a-InGaZnO (In:Ga:Zn = 4:2:3), H atom (of a hydroxyl; nearest O at 0.983 and 1.88 Å; its O has In at 2.14 Å (which has 6 O), In at 2.20 Å (6 O)) at interstitial H (charge -1; as a hydroxyl; nearest metals Zn at 2.5 Å, In at 2.5 Å, In at 2.5 Å, In at 2.7 Å and Zn at 2.9 Å)
functional: HSE06 on r2SCAN geometries
remark: such values missed their lab check, which had only other elements; a learned potential made the glass; it may ionize in a larger cell; metals trap two of the electrons, and in HSE06 such forms are almost never as stable as charge +1
C_Q (e²qQ/h) of ²H: 0.238 MHz
asymmetry parameter η of the electric field gradient tensor: 0.07

an antiparallel bilayer of PtSe2 on HfS2 midway between AbC AcB and AbC BaC stacking, sites lettered from the bottom, anions in capitals, strained to a common lattice
functional: r2SCAN+rVV10
remark: not checked against measurements
relative energy ΔE (reference: AbC AcB stacking): 20.76 meV per unit cell
distance from the top atomic plane of the lower layer to the bottom atomic plane of the upper layer: 3.226 Å
electrostatic potential of the top vacuum region relative to the bottom one: -29.1 mV

TiAl3 [I4/mmm], Fe migration by the vacancy mechanism, on Al's site, paired with a vacancy of Al, rich limits set by the pure elements or spontaneous vacancies, ignoring other compounds
functional: RPBE on r2SCAN geometries
remark: the same calculation in r2SCAN missed its lab check; an upper bound; diffusion in real samples may be far faster
activation energy for diffusion including vacancy formation in the titanium-rich limit: 2.48 eV
activation energy for diffusion including vacancy formation in the aluminum-rich limit: 3.00 eV

B in place of Si with additional H near the interface of amorphous SiO2 atop amorphous InGaZnO4 in model 2, d_int = 3.0 Å (in a-SiO2, from interface #1)
functional: HISS
remark: one site in one model; one charge is only metastable; the same calculation in HSE06 missed its lab check
+1/0 CTL referenced to the VBM of amorphous InGaZnO4: -0.49 eV

LaCp3 adsorbed on hydroxylated α-Al2O3(0001), with 15.3 bridging OH per nm², intact molecule, surface coverage 0.73 nm^-2
functional: r2SCAN+rVV10
d_min(La_ads-O_surf): 3.05 Å
largest change in La-C bond length on adsorption: 0.137 Å
largest C-C bond length change upon adsorption: 0.010 Å

MgZr2 [R-3m], r2SCAN structure
functional: HSE06 + Boltzmann transport with a constant mean free path
remark: not checked against measurements
orbital contribution to the transverse MR ratio (3-axis avg., B·λ = 100 T·nm): 0.58 %
orbital contribution to the transverse MR ratio (3-axis avg., B·λ = 1000 T·nm): 33 %
longitudinal orbital MR (three-axis average, field × mean free path = 100 T nm): 0.52 %
longitudinal orbital MR (three-axis average, field × mean free path = 1000 T nm): 25 %

SiOCH, modeled as methylated amorphous SiO2 with 2.8 Si-CH3 and 1.4 OH per nm², tricarbonyl(trimethylenemethane)ruthenium adsorbed on a full inhibitor layer of benzoic acid (bound by PhCOOH + OH* → C7H5O2* + H2O; 0.7 per nm²), simulation cell cross-section 1.45 nm²
functional: HSE06-D3(BJ)//r2SCAN+rVV10
remark: not checked against measurements; one patch of a glass that a learned potential made; the slab may have a lower form
adsorption energy for molecular (undissociated) adsorption, negative if favourable: -0.68 eV

a-InGaZnO (In:Ga:Zn = 1:3:2), O atom (bonded to 2 Ga and 1 Zn at 1.86 to 1.98 Å) (the lower in coupling of 2 such), pristine, quenched model 4
functional: LAK on r2SCAN geometries
remark: such values missed their lab check; a learned potential made the glass
¹⁷O quadrupole coupling constant (C_Q): 3.51 MHz

(2×1)-reconstructed Si(100) with OH/H-capped dimers (one of each per dimer), every OH on the same side of the row, etch step (*Si)2(*SiH)Si(OH) + HF(g) + HF(g) → (*Si)2(*SiH)SiF + HF(g) + H2O(g) (HF replacing OH, with a second HF as the proton's relay), 1.18 nm^2 surface supercell
functional: r2SCAN+rVV10
remark: the saddle covers only a later part of the step
Si-F separation at the saddle point (bond formed in the reaction): 1.73 Å
F-H separation at the saddle point (bond formed in the reaction): 0.94 Å
O-H separation at the saddle point (bond formed in the reaction): 0.97 Å
F-H interatomic distance at the saddle point, shorter of two bonds the reaction breaks: 1.62 Å
r‡(F-H), longer of two cleaved bonds: 1.80 Å
interatomic Si-O distance in the activated complex (bond cleaved by the reaction): 2.04 Å

otherwise H-covered 4H-SiC(0001), reaction BH2* → BH* + H* (decomposition of an adsorbed fragment; the group's H moves to a surface Si atom that is two bonds from its site) at two neighbouring top atoms (Si-BH2 and bare Si), periodic surface cell, 0.98 nm²
functional: r2SCAN+rVV10
remark: not checked against measurements
E_rxn: 0.45 eV

amorphous Si3N4 film surface with NH2 and NH site densities of 4.3 and 4.3 nm⁻², respectively, reaction [C5H7O2]* + Ru(chd)(CO)3 → [C5H7O2]Ru(chd)(CO)2* + CO (Ru(chd)(CO)3 = tricarbonyl(1,3-cyclohexadiene)ruthenium) at a full inhibitor layer of acetylacetone (enol) (bound by Hacac + NH2* → C5H7O2* + NH3; 3.4 per nm²), surface cell area 1.16 nm², p = 10 Pa
functional: transition-state theory on HSE06-D3(BJ)//r2SCAN+rVV10
remark: not checked against measurements; its edge-sharing tetrahedra may be unusually reactive; no saddle was found; one patch of a glass that a learned potential made; the products lie above the transition state; the slab has a lower form; with estimated vibrations
log10 of net reaction events per site per second at 150 °C, disregarding competing reactions: -9.1
log10 of net reaction events per site per second at 250 °C, disregarding competing reactions: -7.4
log10 of net reaction events per site per second at 350 °C, disregarding competing reactions: -6.2

gas-phase reaction Te(OMe)2 + NH3 → Te(NH2)(OMe) + MeOH
functional: transition-state theory on CCSD(T)//PBE0-D3(BJ)
remark: not checked against measurements; the barrier from the reactants' complex may be much higher
log10 of the rate per molecule in s⁻¹ at a co-reactant partial pressure of 100 Pa and 200 °C: -6.4
log10 of the rate per molecule in s⁻¹ at a co-reactant partial pressure of 100 Pa and 300 °C: -4.9
log10 of the rate per molecule in s⁻¹ at a co-reactant partial pressure of 100 Pa and 400 °C: -3.8

ionization equilibrium [Cd(OH)(H2O)5]⁺ ⇌ H⁺ + [Cd(OH)2(H2O)4] in aqueous media
functional: ωB97M-V/SMD//B3LYP-D4 with 12 explicit outer waters
remark: this method missed its lab check; the method's mean absolute error on like measurements is 1.6 log units
−log₁₀ Ka (T = 25 °C): 10.0
ΔG° of reaction at 25 °C: 57.0 kJ mol⁻¹

gas-phase negative ion formation via e⁻ + MoSF2 → MoF2⁻ + S
functional: ωB97M-V//ωB97X-D3(BJ)
remark: not checked against measurements; a ground state's spin is unsure
thermodynamic threshold (T = 0 K): 3.22 eV

(001)-(2×1) surface of Ge0.875Sn0.125 strained to germanium (−1.9%), hydrogen-terminated away from the reaction site, reaction Cl* + H* → HCl(g) (recombinative desorption) at neighbouring atoms of two dimers in one row (Ge-Cl and Ge-H), periodic surface cell, 2.56 nm²
functional: HSE06-D3(BJ)//r2SCAN+rVV10
remark: not checked against measurements; one random arrangement of the alloy
reaction energy ΔEr to the isolated products: 2.16 eV
surface reaction energy excluding product desorption: 1.97 eV
energy of desorption of the gaseous product: 0.19 eV

Ru(0001)-(2×2) with 0.25 ML of O in hcp sites, surface Ru atom (bonded to O and 9 Ru, and to Cl of the adsorbate; 1.1 Å below the adsorbate-free surface's top heavy atom; one of 2 alike) beside reacted HCl (split into Cl (on Ru) and H (on Ru)), 0.99 nm⁻² coverage
functional: PBEsol ΔSCF on r2SCAN+rVV10 geometries
remark: other products may be lower
EB(Ru 3d5/2) (EF = 0, calibrated to one experimental line): 280.12 eV
ruthenium 3d5/2 core-electron binding energy shift (ΔCEBE) from the same level in the substrate: 0.13 eV